Na3OCl (Pm-3m, No. 221) was studied in r²SCAN, where its theoretical density equals 2.24 g/cm^3, its energy relative to the most stable decomposition products equals 7 meV per atom and its cohesive energy (E_coh) equals 3.12 eV atom⁻¹.
PrVO3 (P21/c) was studied in r²SCAN+U, where its theoretical density equals 6.62 g/cm^3. Measurements on PrVO3 (perovskite, Pnma) find a density of 6.759 g/cm³ (from unit-cell volume).
TiMnFe4 (F-43m, No. 216) was studied in r²SCAN, where its theoretical density equals 7.01 g/cm^3, its energy relative to the most stable decomposition products equals -8 meV per atom, its cohesive energy (E_coh) equals 4.55 eV atom⁻¹ and its DOS at the Fermi level equals 0.43 per eV per atom.
HfCuGa (P63/mmc) was studied in MS2, where its theoretical density equals 11.03 g/cm^3 and its DOS at the Fermi level equals 0.71 per eV per atom.
HfIrZn (Pnma) was studied in r²SCAN, where its theoretical density equals 14.38 g/cm^3, its energy relative to the most stable decomposition products equals 99 meV per atom, its cohesive energy (E_coh) equals 5.71 eV atom⁻¹ and its DOS at the Fermi level equals 0.35 per eV per atom.
Within r²SCAN+rVV10, Bi2Sn2S5 (P-3m1, No. 164) is found to have a theoretical density of 5.94 g/cm^3, an energy relative to the most stable decomposition products of 58 meV per atom and a cohesive energy (E_coh) of 3.47 eV atom⁻¹.
Within r²SCAN, V2SnC MAX phase (P6_3/mmc, No. 194) is found to have a theoretical density of 7.14 g/cm^3, an energy relative to the most stable decomposition products of 44 meV per atom, a cohesive energy (E_coh) of 5.44 eV atom⁻¹ and a DOS at the Fermi level of 0.56 per eV per atom.
Co2P-type MnFeP was studied in r²SCAN, where its theoretical density equals 6.78 g/cm^3, its energy relative to the most stable decomposition products equals 36 meV per atom, its cohesive energy (E_coh) equals 4.26 eV atom⁻¹ and its DOS at the Fermi level equals 0.19 per eV per atom.
YCuSi (P63/mmc) was studied in r²SCAN, where its theoretical density equals 5.37 g/cm^3, its energy relative to the most stable decomposition products equals -66 meV per atom, its cohesive energy (E_coh) equals 4.96 eV atom⁻¹ and its DOS at the Fermi level equals 0.41 per eV per atom.
Within r²SCAN, Li2CaSiO4 (I-42m, No. 121) is found to have a theoretical density of 2.97 g/cm^3, an energy relative to the most stable decomposition products of -19 meV per atom and a cohesive energy (E_coh) of 5.57 eV atom⁻¹.
Th2C (R-3m, No. 166) (spin-unpolarized) was studied in r²SCAN, where its theoretical density equals 10.57 g/cm^3, its cohesive energy (E_coh) equals 6.76 eV atom⁻¹ and its DOS at the Fermi level equals 1.138 per eV per atom.
Mn3RhAs4 (P2/m, No. 10) was studied in r²SCAN, where its theoretical density equals 6.81 g/cm^3, its energy relative to the most stable decomposition products equals 47 meV per atom, its cohesive energy (E_coh) equals 3.76 eV atom⁻¹ and its DOS at the Fermi level equals 0.34 per eV per atom.